We ran M06 on GaAlSTeSe (space group P1) (P1 site ordering, fraction of unlike pairs = 36%) and found that its calculated band gap is 3.55 eV.
When Rb2K2AgAuP2 (space group Pm) ((010) biaxial strain, ε = -0.75%) is calculated with PBEsol, the calculated band gap is 0.96 eV.
When C12H4N2Se2 (space group P-1) (with the lattice vectors of C12H4N2S2) is calculated with r2SCAN+D3(BJ), the calculated band gap is 0.39 eV.
We ran LDA on TlPtAsO6 (space group P312) (remark: doubtful: the gap is so narrow that the bands may be crossed or inverted) and found that its calculated band gap is 0.05 eV.
When the hafnium zirconium nitride HfZr3N4 (space group C2/m) is calculated with HSE06, the calculated band gap is 0.00 eV.
When CaSn2Te3 (space group P-3m1) is calculated with PBEsol, the calculated band gap is 0.48 eV.
We ran HSE06 on BaSrScFeO6 (space group F-43m) (with the lattice vectors of BaSrScTiO6) and found that its calculated band gap is 1.45 eV.
We ran HSE06+D3(BJ) on CuGaN2Se6 (space group P-31c) and found that its calculated band gap is 0.00 eV.
We ran HSE06+D3(BJ) on C11H17NO3 (space group P1) (at 4 GPa) (remark: doubtful: the cell isn't fully relaxed) and found that its calculated band gap is 5.75 eV.
When the magnesium lanthanum oxide MgLa3O (space group Pm-3m) (ε_[001] = +2%, uniaxial) is calculated with LDA, the calculated band gap is 0.00 eV.
When the Co-Ag-Cu compound CoAg2Cu2 (space group I4/mmm) ((001) biaxial strain, ε = +2%) is calculated with HSE06, the calculated band gap is 0.00 eV.
We ran HSE06 on a 2D sheet of tungsten molybdenum oxide WMoO6 (-0.8% equibiaxial in-plane strain) and found that its calculated band gap is 2.62 eV.
We ran DSH on C8O4Te2 (space group Pnnm) ((001) biaxial strain, ε = +1%) and found that its calculated band gap is 2.77 eV.
We ran HSE06+D3(BJ) on CH7F5N6O2S (space group P-1) and found that its calculated band gap is 5.15 eV.
When perovskite LuGaO3 (space group Pnma) is calculated with mBJ, the calculated band gap is 5.83 eV.
We ran HSE06 on the magnesium cadmium mercury telluride Mg3Cd2HgTe6 (space group Cm) (ε_[100] = +1.5%, uniaxial) and found that its calculated band gap is 1.76 eV.
We ran HSE06 on Be2Pb5S5Se2 (space group Cm) and found that its calculated band gap is 1.25 eV.
We ran HSE06 on CsRb3Pd2H8 (space group P-4) and found that its calculated band gap is 4.28 eV.
When Ti4MoC2N3 (space group R3m) is calculated with PBEsol, the calculated band gap is 0.00 eV.
When the scandium tantalum oxide ScTaO4 (space group Cmmm) (ε_[010] = +2%, uniaxial) is calculated with B3LYP, the calculated band gap is 4.10 eV.
When In8P7Sb (space group P-4m2) is calculated with evGW0@r2SCAN, the calculated band gap is 0.95 eV.
We ran PBEsol on cubic LaAlO3 (space group Pm-3m) ((001) biaxial strain, ε = -1%) and found that its calculated band gap is 3.26 eV. When unstrained LaAlO3 (phase not stated) is measured, the band gap is 5.8 eV.
We ran r2SCAN on PdPtFeTe6 (space group P312) and found that its calculated band gap is 0.00 eV.
When C10H12Br2CuN4O2 (space group P-1) is calculated with HSE06+D3(BJ), the calculated band gap is 2.56 eV.